DFT results

Within DFT (r2SCAN), O5Sb2Si (space group Cmc2_1) is found to have an electron effective mass for density of states calculations of 0.51 m_0, a m*_DOS,h of 5.19 m_0, a closest approach in energy of the next band to the lowest conduction band in the vicinity of the CBM of 0.28 eV, an electron effective mass in the lightest direction of 0.41 m_0, a largest principal value of the conduction-band effective mass tensor of 0.61 m_0 and a splitting between the spin-up and spin-down conduction band minima of 0.00 eV.
Within DFT (r2SCAN), BaO4Pb3 (space group P-62c) is found to have an electron effective mass for density of states calculations of 0.42 m_0, a m*_DOS,h of 2.07 m_0, a r2SCAN-calculated average m_h* of 1.30 m_0, a closest approach in energy of the next band to the lowest conduction band in the vicinity of the CBM of 0.08 eV, an electron effective mass in the lightest direction of 0.32 m_0 and a largest principal value of the conduction-band effective mass tensor of 0.76 m_0.
ordered Mg0.5Hg0.25Zn0.25Se (space group I-42m) was studied in r2SCAN+rVV10, without spin-orbit coupling, at 300 K, where its electron effective mass for density of states calculations equals 0.16 m_0 and its m*_DOS,h equals 2.11 m_0.
Within DFT (r2SCAN), SrLaAlGeO6 (space group F-43m) is found to have an electron effective mass for density of states calculations of 0.38 m_0, a m*_DOS,h of 4.99 m_0, a closest approach in energy of the next band to the lowest conduction band in the vicinity of the CBM of 0.60 eV, an electron effective mass in the lightest direction of 0.38 m_0, a largest principal value of the conduction-band effective mass tensor of 0.38 m_0 and a splitting between the spin-up and spin-down conduction band minima of 0.00 eV.
AgBeAlTe3 (space group P21) was studied in r2SCAN+rVV10, without spin-orbit coupling, at 300 K, where its electron effective mass for density of states calculations equals 1.29 m_0 and its m*_DOS,h equals 0.83 m_0.
Within r2SCAN+rVV10, AuCs5I4 (space group C2/m) is found to have an electron effective mass for density of states calculations of 2.32 m_0, a m*_DOS,h of 4.99 m_0, a closest approach in energy of the next band to the lowest conduction band in the vicinity of the CBM of 0.24 eV, an electron effective mass in the lightest direction of 0.40 m_0, a largest principal value of the conduction-band effective mass tensor of 24.55 m_0 and a splitting between the spin-up and spin-down conduction band minima of 0.00 eV.
Be4S5Zn (space group Cmc2_1) was studied in DFT (r2SCAN), where its electron effective mass for density of states calculations equals 1.00 m_0, its m*_DOS,h equals 1.66 m_0, its closest approach in energy of the next band to the lowest conduction band in the vicinity of the CBM equals 0.00 eV, its electron effective mass in the lightest direction equals 0.36 m_0, its largest principal value of the conduction-band effective mass tensor equals 0.87 m_0 and its splitting between the spin-up and spin-down conduction band minima equals 0.00 eV.
When CaO (phase not stated) is measured, the electron mass is 0.68 m_e (700 to 800 K, polaron, Hall mobility). Within DFT (r2SCAN), CaO (space group P63/mmc) is found to have an electron effective mass for density of states calculations of 0.89 m_0, a m*_DOS,h of 2.36 m_0, a closest approach in energy of the next band to the lowest conduction band in the vicinity of the CBM of 1.22 eV, an electron effective mass in the lightest direction of 0.43 m_0, a largest principal value of the conduction-band effective mass tensor of 1.14 m_0 and a splitting between the spin-up and spin-down conduction band minima of 0.00 eV.